Relaxed structures from a DFT study of SiH3SiH2 adsorbed on Si-terminated Mo3Si(110) precovered with 17.7 F per nm²

They can include metastable forms and reference structures, such as a clean host or a free molecule. Learned potentials proposed many of the starting structures, and made any amorphous part.

A slab (F24H5Mo48Si26), relaxed in rev-vdW-DF2 with the first 32 atoms held:
103
Lattice="11.9807 0 0 -3.9936 11.2955 0 0 0 25" pbc="T T F"
Si 5.99 0 6
Si 9.984 1.412 6
Si 1.997 2.824 6
Si 5.99 4.236 6
Si -1.997 5.648 6
Si 1.997 7.06 6
Si 5.99 8.472 6
Si -1.997 9.884 6
Mo 0.499 0.706 6.865
Mo 3.494 0.706 6.865
Mo -0.499 3.53 6.865
Mo 8.486 3.53 6.865
Mo 4.493 6.354 6.865
Mo 7.488 6.354 6.865
Mo 0.499 9.178 6.865
Mo 3.494 9.178 6.865
Mo 7.987 0.706 7.729
Mo 5.99 2.118 7.729
Mo 3.994 3.53 7.729
Mo 1.997 4.942 7.729
Mo 0 6.354 7.729
Mo -1.997 7.766 7.729
Mo 7.987 9.178 7.729
Mo 5.99 10.589 7.729
Mo 1.498 2.118 8.594
Mo 10.483 2.118 8.594
Mo 6.489 4.942 8.594
Mo 9.485 4.942 8.594
Mo 2.496 7.766 8.594
Mo 5.491 7.766 8.594
Mo -1.498 10.589 8.594
Mo 1.498 10.589 8.594
Si 7.95 2.811 9.402
Si 0.036 4.269 9.422
Si 3.99 5.638 9.401
Si 7.979 7.046 9.443
Si -0.011 8.45 9.411
Si 3.991 9.884 9.448
Si 7.989 11.278 9.422
Si 3.966 1.419 9.457
Mo 9.438 0.661 10.339
Mo 6.503 9.205 10.274
Mo 6.49 0.743 10.421
Mo 5.426 3.458 10.406
Mo 2.548 3.603 10.447
Mo 1.464 6.301 10.418
Mo -1.474 6.374 10.4
Mo -2.549 9.104 10.37
Mo -0.017 2.125 11.033
Mo 9.995 3.519 11.001
Mo 8.024 4.899 11.033
Mo 1.986 9.178 11.03
Mo -0.006 10.568 11.047
Mo 1.948 0.634 11.156
Mo 5.99 6.299 11.199
Mo 3.973 7.722 11.195
Mo 7.683 2.16 12.01
Mo 8.422 7.737 12.035
Mo -0.404 7.815 12.001
Mo 4.478 10.514 12
Mo 7.377 10.731 11.956
Mo 4.529 1.94 12.067
Mo 0.311 4.926 12.065
Mo 3.657 5.177 12.06
Si 1.986 2.637 12.717
Si 10.129 1.565 12.813
Si 5.979 8.517 12.806
F -0.511 9.816 13.065
F 7.798 4.266 13.372
Si 6.239 4.965 13.361
Si 2.729 7.519 13.417
F 1.717 8.864 13.367
Si -2.188 10.662 13.466
F 5.519 3.477 13.691
F -2.694 9.055 13.72
F 1.057 3.574 13.767
F 1.474 6.46 13.756
F 5.151 0.678 13.946
F 3.138 2.338 13.898
F 3.51 5.008 13.945
F 7.268 1.619 13.979
F -0.962 5.034 14.038
F -0.895 7.34 13.961
F -3.799 11.064 14.007
F 8.835 6.653 14.091
F 3.585 10.631 14.137
F 6.015 8.353 14.418
F 6.202 5.618 14.806
F 3.391 7.682 14.848
Si 6.438 0.28 14.9
Si -1.83 6.127 14.932
F -1.52 11.098 14.852
Si 10.154 1.658 15.216
H 9.841 0.236 15.569
H 8.996 2.507 15.601
F 1.72 10.342 15.611
F 9.342 4.989 15.724
H 1.321 1.786 16.009
F 6.767 1.126 16.198
F -1.265 6.893 16.199
H 0.128 3.876 16.429
Si 0.038 2.39 16.453
H -0.277 1.936 17.841

A slab (F24H5Mo48Si26), relaxed in rev-vdW-DF2 with the first 32 atoms held:
103
Lattice="11.9807 0 0 -3.9936 11.2955 0 0 0 25" pbc="T T F"
Si 5.99 0 6
Si 9.984 1.412 6
Si 1.997 2.824 6
Si 5.99 4.236 6
Si -1.997 5.648 6
Si 1.997 7.06 6
Si 5.99 8.472 6
Si -1.997 9.884 6
Mo 0.499 0.706 6.865
Mo 3.494 0.706 6.865
Mo -0.499 3.53 6.865
Mo 8.486 3.53 6.865
Mo 4.493 6.354 6.865
Mo 7.488 6.354 6.865
Mo 0.499 9.178 6.865
Mo 3.494 9.178 6.865
Mo 7.987 0.706 7.729
Mo 5.99 2.118 7.729
Mo 3.994 3.53 7.729
Mo 1.997 4.942 7.729
Mo 0 6.354 7.729
Mo -1.997 7.766 7.729
Mo 7.987 9.178 7.729
Mo 5.99 10.589 7.729
Mo 1.498 2.118 8.594
Mo 10.483 2.118 8.594
Mo 6.489 4.942 8.594
Mo 9.485 4.942 8.594
Mo 2.496 7.766 8.594
Mo 5.491 7.766 8.594
Mo -1.498 10.589 8.594
Mo 1.498 10.589 8.594
Si 7.986 2.815 9.413
Si 8.016 7.035 9.443
Si -0.009 8.463 9.437
Si 4 9.914 9.408
Si -3.989 11.29 9.413
Si 3.984 1.402 9.46
Si 0.014 4.283 9.46
Si 3.988 5.618 9.458
Mo 2.518 3.539 10.343
Mo 6.528 9.229 10.269
Mo 9.461 0.672 10.364
Mo 6.5 0.762 10.414
Mo 5.426 3.468 10.373
Mo -1.461 6.392 10.406
Mo 1.505 6.357 10.351
Mo -2.55 9.109 10.376
Mo 2.037 9.222 11.048
Mo -0.026 10.579 11.049
Mo -0.023 2.156 11.066
Mo 9.972 3.567 11.113
Mo 7.88 4.88 11.083
Mo 5.98 6.419 11.098
Mo 4.016 7.783 11.088
Mo 1.946 0.659 11.154
Mo 7.425 10.733 11.945
Mo 4.41 2.031 12.034
Mo 7.642 2.166 12
Mo -0.312 7.814 12.021
Mo 8.396 7.756 12.043
Mo 4.477 10.419 11.969
Mo 0.661 4.862 12.054
Mo 3.297 5.097 12.052
Si 10.095 1.496 12.825
Si 5.968 8.51 12.815
Si 1.67 2.665 12.976
F -0.554 9.76 13.1
F 9.726 4.395 13.427
Si 6.706 4.613 13.43
F 1.862 9.94 13.455
Si -2.208 10.606 13.472
F 5.468 3.472 13.582
F 1.24 7.608 13.611
F -2.713 8.984 13.742
F 3.17 2.535 13.782
F 4.934 0.752 13.861
F 7.103 1.468 13.997
F 8.757 6.453 13.982
F -1.049 7.168 14.041
F -3.83 10.978 14.005
F -0.194 5.03 14.085
Si 2.454 6.477 14.098
F 3.937 10.625 14.098
F 3.623 5.155 14.195
F 6.046 5.87 14.176
Si -1.754 5.69 14.312
Si 2.369 11.269 14.267
F 0.874 2.421 14.371
F 6.099 8.489 14.428
F 3.502 7.631 14.485
F 7.599 4.013 14.634
F -1.559 11.083 14.855
Si 10.029 1.376 15.28
F 1.726 6.057 15.457
H 5.903 11.201 15.496
H 8.736 2.013 15.66
F 2.182 11.099 15.816
F -1.908 5.442 15.855
H 0.004 3.593 16.654
H 0.866 1.288 16.82
Si -0.34 2.157 16.805
H 10.876 1.964 18.079

A slab (F24H5Mo48Si26), relaxed in rev-vdW-DF2 with the first 32 atoms held:
103
Lattice="11.9807 0 0 -3.9936 11.2955 0 0 0 25" pbc="T T F"
Si 5.99 0 6
Si 9.984 1.412 6
Si 1.997 2.824 6
Si 5.99 4.236 6
Si -1.997 5.648 6
Si 1.997 7.06 6
Si 5.99 8.472 6
Si -1.997 9.884 6
Mo 0.499 0.706 6.865
Mo 3.494 0.706 6.865
Mo -0.499 3.53 6.865
Mo 8.486 3.53 6.865
Mo 4.493 6.354 6.865
Mo 7.488 6.354 6.865
Mo 0.499 9.178 6.865
Mo 3.494 9.178 6.865
Mo 7.987 0.706 7.729
Mo 5.99 2.118 7.729
Mo 3.994 3.53 7.729
Mo 1.997 4.942 7.729
Mo 0 6.354 7.729
Mo -1.997 7.766 7.729
Mo 7.987 9.178 7.729
Mo 5.99 10.589 7.729
Mo 1.498 2.118 8.594
Mo 10.483 2.118 8.594
Mo 6.489 4.942 8.594
Mo 9.485 4.942 8.594
Mo 2.496 7.766 8.594
Mo 5.491 7.766 8.594
Mo -1.498 10.589 8.594
Mo 1.498 10.589 8.594
Si 3.983 1.413 9.447
Si 7.96 2.813 9.408
Si 0.018 4.271 9.416
Si 4 5.646 9.421
Si 7.993 7.057 9.443
Si -0.009 8.462 9.416
Si 3.989 9.89 9.449
Si 7.987 11.281 9.432
Mo 6.509 9.21 10.274
Mo 6.486 0.743 10.418
Mo 9.437 0.669 10.354
Mo 5.43 3.477 10.395
Mo 2.531 3.565 10.364
Mo 1.482 6.291 10.386
Mo -1.461 6.396 10.406
Mo -2.543 9.119 10.382
Mo 10.008 3.534 11.012
Mo 8.037 4.917 11.035
Mo 1.995 9.149 11.04
Mo -0.013 10.597 11.049
Mo -0.008 2.131 11.063
Mo 1.948 0.679 11.169
Mo 6.028 6.347 11.187
Mo 3.982 7.732 11.183
Mo 4.387 2.03 12.028
Mo 7.645 2.177 11.999
Mo 0.475 4.882 12.049
Mo 3.647 5.041 11.955
Mo -0.415 7.87 12.001
Mo 4.45 10.505 11.998
Mo 7.367 10.711 11.976
Mo 8.447 7.766 12.061
Si 10.097 1.551 12.822
Si 5.946 8.52 12.82
Si 1.624 2.699 12.953
F 1.554 8.461 13.146
F -0.471 9.915 13.1
F 7.79 4.261 13.343
Si 6.302 5.113 13.376
Si 2.773 7.136 13.526
Si -2.178 10.69 13.481
F 3.161 2.783 13.726
F 5.433 3.74 13.732
F -2.61 9.055 13.743
F 1.41 6.145 13.789
F 4.927 0.865 13.915
F 7.096 1.624 13.94
F -0.825 7.267 13.946
F -0.862 4.917 14.027
F 3.654 5.625 14.012
F 3.317 10.61 13.984
F -3.822 10.999 14.007
F 8.931 6.597 14.064
F 0.902 2.482 14.394
F 5.894 8.386 14.436
Si 6.209 0.276 14.785
F 6.384 5.769 14.818
Si -1.737 6.024 14.895
F 3.099 7.827 14.92
F -1.557 11.202 14.862
Si 9.895 1.519 15.235
H 9.4 0.116 15.425
F 1.401 10.325 15.36
H 8.773 2.452 15.517
F 9.391 4.899 15.663
F 6.584 0.989 16.146
F -1.141 6.738 16.178
H 0.74 1.023 16.748
Si -0.411 1.958 16.822
H 0.019 3.381 16.778
H 10.806 1.719 18.087

A slab (F24H5Mo48Si26), relaxed in rev-vdW-DF2 with the first 32 atoms held:
103
Lattice="11.9807 0 0 -3.9936 11.2955 0 0 0 25" pbc="T T F"
Si 5.99 0 6
Si 9.984 1.412 6
Si 1.997 2.824 6
Si 5.99 4.236 6
Si -1.997 5.648 6
Si 1.997 7.06 6
Si 5.99 8.472 6
Si -1.997 9.884 6
Mo 0.499 0.706 6.865
Mo 3.494 0.706 6.865
Mo -0.499 3.53 6.865
Mo 8.486 3.53 6.865
Mo 4.493 6.354 6.865
Mo 7.488 6.354 6.865
Mo 0.499 9.178 6.865
Mo 3.494 9.178 6.865
Mo 7.987 0.706 7.729
Mo 5.99 2.118 7.729
Mo 3.994 3.53 7.729
Mo 1.997 4.942 7.729
Mo 0 6.354 7.729
Mo -1.997 7.766 7.729
Mo 7.987 9.178 7.729
Mo 5.99 10.589 7.729
Mo 1.498 2.118 8.594
Mo 10.483 2.118 8.594
Mo 6.489 4.942 8.594
Mo 9.485 4.942 8.594
Mo 2.496 7.766 8.594
Mo 5.491 7.766 8.594
Mo -1.498 10.589 8.594
Mo 1.498 10.589 8.594
Si 3.998 1.436 9.421
Si 7.946 2.81 9.431
Si 0.025 4.242 9.422
Si 4.006 5.627 9.421
Si -0.028 8.454 9.407
Si 4.004 9.895 9.383
Si -3.981 11.277 9.427
Si 7.985 7.056 9.452
Mo 1.462 6.308 10.346
Mo 6.486 0.738 10.385
Mo 9.437 0.654 10.369
Mo 5.46 3.489 10.402
Mo 2.518 3.601 10.387
Mo -1.457 6.411 10.413
Mo -2.546 9.113 10.402
Mo 6.545 9.247 10.406
Mo 9.985 3.525 10.985
Mo 3.954 7.745 10.975
Mo 1.932 9.155 10.985
Mo 2.009 0.741 11.124
Mo -0.09 2.083 11.119
Mo -0.023 10.548 11.053
Mo 8.013 4.937 11.18
Mo 5.967 6.422 11.169
Mo 4.315 10.465 11.891
Mo 4.489 1.858 11.998
Mo 7.543 2.234 11.973
Mo 0.464 4.838 11.958
Mo 3.492 5.121 11.987
Mo 8.393 7.618 12.025
Mo -0.228 7.815 12.028
Mo 7.641 10.749 11.993
F 3.104 8.586 12.746
Si 1.903 2.125 13.249
Si 6.315 4.757 13.216
Si -1.488 10.246 13.195
Si 10.626 1.83 13.337
Si 9.347 5.12 13.324
Si 5.739 7.802 13.32
F 8.965 1.874 13.639
F -0.97 4.971 13.594
F 5.351 9.45 13.559
F 1.486 3.727 13.652
F 4.695 4.529 13.722
F -3.104 10.037 13.704
F 3.407 11.278 13.722
Si 5.71 0.395 13.812
F 6.701 3.192 13.82
F 2.632 6.04 13.814
F 1.277 10.117 13.764
F 10.772 0.241 13.902
F 3.461 2.328 13.929
F 9.34 6.717 13.858
F 7.269 8.077 13.949
F -1.106 8.704 13.853
Si 1.273 7.003 14.157
F 1.232 1.456 14.545
F -0.974 11.01 14.524
F 6.747 5.537 14.563
F 4.894 7.317 14.586
F 11.016 2.619 14.667
F 8.965 4.365 14.68
F 1.95 8.1 15.1
F 0.55 6.081 15.253
Si 5.643 1.036 16.111
H 5.339 2.493 16.216
H 8.789 1.38 16.398
H 4.067 10.358 16.627
H 4.549 0.245 16.747
Si 7.756 0.479 16.983
H 7.737 0.634 18.467

A slab (F24Mo48Si24), relaxed in rev-vdW-DF2 with the first 32 atoms held:
96
Lattice="11.9807 0 0 -3.9936 11.2955 0 0 0 25" pbc="T T F"
Si 5.99 0 6
Si 9.984 1.412 6
Si 1.997 2.824 6
Si 5.99 4.236 6
Si -1.997 5.648 6
Si 1.997 7.06 6
Si 5.99 8.472 6
Si -1.997 9.884 6
Mo 0.499 0.706 6.865
Mo 3.494 0.706 6.865
Mo -0.499 3.53 6.865
Mo 8.486 3.53 6.865
Mo 4.493 6.354 6.865
Mo 7.488 6.354 6.865
Mo 0.499 9.178 6.865
Mo 3.494 9.178 6.865
Mo 7.987 0.706 7.729
Mo 5.99 2.118 7.729
Mo 3.994 3.53 7.729
Mo 1.997 4.942 7.729
Mo 0 6.354 7.729
Mo -1.997 7.766 7.729
Mo 7.987 9.178 7.729
Mo 5.99 10.589 7.729
Mo 1.498 2.118 8.594
Mo 10.483 2.118 8.594
Mo 6.489 4.942 8.594
Mo 9.485 4.942 8.594
Mo 2.496 7.766 8.594
Mo 5.491 7.766 8.594
Mo -1.498 10.589 8.594
Mo 1.498 10.589 8.594
Si 7.973 2.813 9.421
Si 8.01 7.039 9.444
Si -0.005 8.462 9.441
Si 3.985 9.889 9.408
Si -3.986 11.283 9.415
Si 3.989 1.399 9.467
Si 0.021 4.28 9.454
Si 3.989 5.614 9.459
Mo 9.441 0.64 10.273
Mo 6.527 9.24 10.288
Mo 6.514 0.762 10.43
Mo 2.521 3.535 10.352
Mo 5.427 3.463 10.382
Mo -1.463 6.389 10.412
Mo 1.505 6.352 10.353
Mo -2.548 9.104 10.38
Mo -0.023 2.14 11.06
Mo 9.96 3.566 11.088
Mo 7.882 4.886 11.09
Mo 5.982 6.417 11.101
Mo 4.011 7.781 11.093
Mo 2.049 9.226 11.058
Mo -0.022 10.578 11.055
Mo 1.951 0.656 11.163
Mo 7.659 2.17 12.046
Mo 0.645 4.843 12.046
Mo 8.409 7.731 12.043
Mo -0.309 7.811 12.024
Mo 4.501 10.476 11.997
Mo 7.436 10.755 11.972
Mo 4.412 2.03 12.052
Mo 3.303 5.101 12.055
Si 10.012 1.431 12.628
Si 5.953 8.495 12.801
Si 1.6 2.646 13.042
F -0.505 9.765 13.099
F 1.977 10.002 13.438
F 9.757 4.348 13.486
Si 6.714 4.611 13.45
Si -2.198 10.606 13.489
F 5.467 3.474 13.598
F 1.278 7.663 13.584
F -2.681 8.978 13.735
F 3.12 2.523 13.799
F 5.011 0.786 13.874
F 8.791 6.433 13.98
F -1.017 7.149 14.03
F -3.822 10.964 14.016
F 7.178 1.522 14.096
F -0.155 5.024 14.083
Si 2.469 6.51 14.085
F 3.608 5.154 14.192
F 6.043 5.879 14.167
F 4.03 10.679 14.184
Si 6.448 0.017 14.314
Si -1.722 5.666 14.328
F 0.78 2.373 14.411
F 6.132 8.51 14.407
F 3.539 7.642 14.474
F 7.595 4.031 14.669
F -1.536 11.075 14.863
F 1.727 6.114 15.439
F 2.199 11.098 15.846
F -1.852 5.459 15.876
